Q: What does DFT-r2SCAN give for tetragonal Sr₄PdPt (space group P4/mmm)?
A: The compression modulus is 33 GPa.

Q: What does DFT-r2SCAN give for tetragonal Ca₄Pd₃Ag (space group P4/mmm)?
A: The stiffness coefficient c11 is 89.8 GPa, the stiffness coefficient c12 is 38.3 GPa, the stiffness coefficient c13 is 39.5 GPa, the stiffness coefficient c33 is 86.4 GPa, the stiffness coefficient c44 is 25.5 GPa and the stiffness coefficient c66 is 25.1 GPa.

Q: What does DFT-r2SCAN give for tetragonal Hf₂VNi (space group P4/mmm)?
A: The nearest-neighbour Hf–Ni distance is 2.77 angstrom and the nearest-neighbour Hf–V distance is 2.86 angstrom.

Task: estimate the r2SCAN+rVV10 result for monoclinic As₄Se₂S₃ (space group C2/c) (remark: elastically unstable).
Answer: stiffness coefficient c11 64.3 GPa, stiffness coefficient c12 1.0 GPa, stiffness coefficient c13 10.5 GPa, stiffness coefficient c22 37.0 GPa, stiffness coefficient c23 9.4 GPa and stiffness coefficient c33 35.3 GPa